## Ag substituting for Al at the Σ3 (111)[1-10] symmetric tilt grain boundary in CsCl-type NiAl, 1.76 solute atoms per nm²
DFT-r2SCAN results
remark: not checked against measurements
E_seg (best site, relative to the matching site in bulk NiAl, negative if bound): -0.39 eV